{"compound": "Zn2GaV3O11 (zinc gallium vanadium oxide)", "space_group": "P-1, no. 2", "method": "r2SCAN shifted to the HSE06 gap", "onset of direct absorption at 1 per μm [eV]": 4.23, "calculated onset above band gap [eV]": 0.08, "onset of direct absorption at 10 per μm [eV]": 4.63, "direct absorption at 589 nm [per μm]": 0.00, "efficiency of an ideal solar cell 0.5 μm thick by direct absorption [%]": 0.0}
{"compound": "RaBi2F8 (radium bismuth fluoride)", "space_group": "C2/m, no. 12", "method": "r2SCAN shifted to the HSE06 gap with spin–orbit coupling", "onset of direct absorption at 1 per μm [eV]": 5.00, "calculated onset above band gap [eV]": 0.10, "onset of direct absorption at 10 per μm [eV]": 5.32, "direct absorption at 589 nm [per μm]": 0.00, "efficiency of an ideal solar cell 0.5 μm thick by direct absorption [%]": 0.0}
{"compound": "Rb4SnO4", "space_group": "P-1", "method": "r2SCAN shifted to the HSE06 gap", "onset of direct absorption at 1 per μm [eV]": 4.07, "calculated onset above band gap [eV]": 0.27, "onset of direct absorption at 10 per μm [eV]": 4.65, "direct absorption at 589 nm [per μm]": 0.00, "efficiency of an ideal solar cell 0.5 μm thick by direct absorption [%]": 0.0}
{"compound": "SrHfN2 (strontium hafnium nitride)", "space_group": "I-42d, no. 122", "method": "r2SCAN shifted to the HSE06 gap", "onset of direct absorption at 1 per μm [eV]": 3.78, "calculated onset above band gap [eV]": 0.57, "onset of direct absorption at 10 per μm [eV]": 4.06, "direct absorption at 589 nm [per μm]": 0.00, "efficiency of an ideal solar cell 0.5 μm thick by direct absorption [%]": 0.4}
{"compound": "CdReO4Br", "space_group": "C2/m, no. 12", "method": "r2SCAN shifted to the HSE06 gap", "onset of direct absorption at 1 per μm [eV]": 4.01, "calculated onset above band gap [eV]": 0.36, "onset of direct absorption at 10 per μm [eV]": 5.14, "direct absorption at 589 nm [per μm]": 0.00, "efficiency of an ideal solar cell 0.5 μm thick by direct absorption [%]": 0.2}
{"compound": "Fr2GaCl5", "space_group": "I4mm", "method": "r2SCAN+rVV10 shifted to the HSE06 gap", "onset of direct absorption at 1 per μm [eV]": 5.28, "calculated onset above band gap [eV]": 0.38, "onset of direct absorption at 10 per μm [eV]": 5.94, "direct absorption at 589 nm [per μm]": 0.00, "efficiency of an ideal solar cell 0.5 μm thick by direct absorption [%]": 0.0}
{"compound": "C7H7Cl2CuNO", "space_group": "P-1", "method": "r2SCAN+rVV10 shifted to the HSE06 gap", "onset of direct absorption at 1 per μm [eV]": 3.71, "calculated onset above band gap [eV]": 0.58, "onset of direct absorption at 10 per μm [eV]": 4.27, "direct absorption at 589 nm [per μm]": 0.00, "efficiency of an ideal solar cell 0.5 μm thick by direct absorption [%]": 1.1}
{"compound": "C4H4O4", "space_group": "P21/c, no. 14", "method": "r2SCAN+rVV10 shifted to the HSE06 gap", "onset of direct absorption at 1 per μm [eV]": 4.68, "calculated onset above band gap [eV]": 0.23, "onset of direct absorption at 10 per μm [eV]": 4.78, "direct absorption at 589 nm [per μm]": 0.00, "efficiency of an ideal solar cell 0.5 μm thick by direct absorption [%]": 0.0}
{"compound": "MnFeSiO4", "space_group": "Pnma", "method": "r2SCAN+U shifted to the HSE06 gap", "onset of direct absorption at 1 per μm [eV]": 3.85, "calculated onset above band gap [eV]": 0.56, "onset of direct absorption at 10 per μm [eV]": 5.95, "direct absorption at 589 nm [per μm]": 0.00, "efficiency of an ideal solar cell 0.5 μm thick by direct absorption [%]": 0.3}
{"compound": "C14H12Cl2N2", "space_group": "P21/c, no. 14", "method": "r2SCAN+rVV10 shifted to the HSE06 gap", "onset of direct absorption at 1 per μm [eV]": 2.97, "calculated onset above band gap [eV]": 0.04, "onset of direct absorption at 10 per μm [eV]": 3.10, "direct absorption at 589 nm [per μm]": 0.00, "efficiency of an ideal solar cell 0.5 μm thick by direct absorption [%]": 4.8}
{"compound": "PbCu2(TeO3)2Cl2", "space_group": "P21, no. 4", "method": "r2SCAN shifted to the HSE06 gap", "onset of direct absorption at 1 per μm [eV]": 3.42, "calculated onset above band gap [eV]": 0.09, "onset of direct absorption at 10 per μm [eV]": 3.47, "direct absorption at 589 nm [per μm]": 0.00, "efficiency of an ideal solar cell 0.5 μm thick by direct absorption [%]": 1.6}
{"compound": "HfNF", "space_group": "Pmmn, no. 59", "method": "r2SCAN+rVV10 shifted to the HSE06 gap", "onset of direct absorption at 1 per μm [eV]": 3.47, "calculated onset above band gap [eV]": 0.00, "onset of direct absorption at 10 per μm [eV]": 4.48, "direct absorption at 589 nm [per μm]": 0.00, "efficiency of an ideal solar cell 0.5 μm thick by direct absorption [%]": 1.4}
{"compound": "SrCuCr2O8 (strontium copper chromium oxide)", "space_group": "P-1, no. 2", "method": "r2SCAN shifted to the HSE06 gap", "onset of direct absorption at 1 per μm [eV]": 3.22, "calculated onset above band gap [eV]": 0.06, "onset of direct absorption at 10 per μm [eV]": 4.27, "direct absorption at 589 nm [per μm]": 0.00, "efficiency of an ideal solar cell 0.5 μm thick by direct absorption [%]": 1.9}
{"compound": "SrPtUO6 (strontium platinum uranium oxide)", "space_group": "P-31c, no. 163", "method": "r2SCAN shifted to the HSE06 gap", "onset of direct absorption at 1 per μm [eV]": 3.45, "calculated onset above band gap [eV]": 0.36, "onset of direct absorption at 10 per μm [eV]": 4.17, "direct absorption at 589 nm [per μm]": 0.00, "efficiency of an ideal solar cell 0.5 μm thick by direct absorption [%]": 1.6}
{"compound": "Cs2Pb(OH)6", "space_group": "R-3", "method": "r2SCAN shifted to the HSE06 gap", "onset of direct absorption at 1 per μm [eV]": 4.11, "calculated onset above band gap [eV]": 0.26, "onset of direct absorption at 10 per μm [eV]": 4.83, "direct absorption at 589 nm [per μm]": 0.00, "efficiency of an ideal solar cell 0.5 μm thick by direct absorption [%]": 0.0}
{"compound": "Li2LaAlO4 (lithium lanthanum aluminum oxide)", "space_group": "I-42m, no. 121", "method": "r2SCAN shifted to the HSE06 gap", "onset of direct absorption at 1 per μm [eV]": 6.69, "calculated onset above band gap [eV]": 0.13, "onset of direct absorption at 10 per μm [eV]": 6.97, "direct absorption at 589 nm [per μm]": 0.00, "efficiency of an ideal solar cell 0.5 μm thick by direct absorption [%]": 0.0}
{"compound": "Ni2CrO2(BO3)", "space_group": "Pbam, no. 55", "method": "r2SCAN+U shifted to the HSE06 gap", "onset of direct absorption at 1 per μm [eV]": 4.81, "calculated onset above band gap [eV]": 0.34, "onset of direct absorption at 10 per μm [eV]": 5.08, "direct absorption at 589 nm [per μm]": 0.00, "efficiency of an ideal solar cell 0.5 μm thick by direct absorption [%]": 0.0}
{"compound": "Rb4Ce3DyS8 (rubidium cerium dysprosium sulfide)", "space_group": "R-3m, no. 166", "method": "r2SCAN+rVV10 shifted to the HSE06 gap", "remark": "4f levels left out", "onset of direct absorption at 1 per μm [eV]": 3.06, "calculated onset above band gap [eV]": 0.13, "onset of direct absorption at 10 per μm [eV]": 5.39, "direct absorption at 589 nm [per μm]": 0.00, "efficiency of an ideal solar cell 0.5 μm thick by direct absorption [%]": 3.6}
{"compound": "NH4AlBr4", "space_group": "I41/a, no. 88", "method": "r2SCAN+rVV10 shifted to the HSE06 gap", "onset of direct absorption at 1 per μm [eV]": 5.40, "calculated onset above band gap [eV]": 0.15, "onset of direct absorption at 10 per μm [eV]": 6.19, "direct absorption at 589 nm [per μm]": 0.00, "efficiency of an ideal solar cell 0.5 μm thick by direct absorption [%]": 0.0}
{"compound": "BaGa4Sb2O12", "space_group": "I4/m, no. 87", "method": "r2SCAN shifted to the HSE06 gap", "onset of direct absorption at 1 per μm [eV]": 5.07, "calculated onset above band gap [eV]": 0.55, "onset of direct absorption at 10 per μm [eV]": 5.78, "direct absorption at 589 nm [per μm]": 0.00, "efficiency of an ideal solar cell 0.5 μm thick by direct absorption [%]": 0.0}
{"compound": "Cs4CaCl6 (cesium calcium chloride)", "space_group": "R-3c, no. 167", "method": "r2SCAN+rVV10 shifted to the HSE06 gap", "onset of direct absorption at 1 per μm [eV]": 6.38, "calculated onset above band gap [eV]": 0.03, "onset of direct absorption at 10 per μm [eV]": 7.06, "direct absorption at 589 nm [per μm]": 0.00, "efficiency of an ideal solar cell 0.5 μm thick by direct absorption [%]": 0.0}
{"compound": "CsBaTaS4 (cesium barium tantalum sulfide)", "space_group": "P21/m, no. 11", "method": "r2SCAN+rVV10 shifted to the HSE06 gap", "onset of direct absorption at 1 per μm [eV]": 3.82, "calculated onset above band gap [eV]": 0.20, "onset of direct absorption at 10 per μm [eV]": 3.99, "direct absorption at 589 nm [per μm]": 0.00, "efficiency of an ideal solar cell 0.5 μm thick by direct absorption [%]": 0.3}
{"compound": "Ba3Mn2HfO9 (barium manganese hafnium oxide)", "space_group": "P63/mmc, no. 194", "method": "r2SCAN+U shifted to the HSE06 gap", "onset of direct absorption at 1 per μm [eV]": 4.06, "calculated onset above band gap [eV]": 0.13, "onset of direct absorption at 10 per μm [eV]": 4.18, "direct absorption at 589 nm [per μm]": 0.00, "efficiency of an ideal solar cell 0.5 μm thick by direct absorption [%]": 0.0}
{"compound": "YWO4Br", "space_group": "P-1", "method": "r2SCAN shifted to the HSE06 gap", "onset of direct absorption at 1 per μm [eV]": 4.63, "calculated onset above band gap [eV]": 0.87, "onset of direct absorption at 10 per μm [eV]": 5.22, "direct absorption at 589 nm [per μm]": 0.00, "efficiency of an ideal solar cell 0.5 μm thick by direct absorption [%]": 0.0}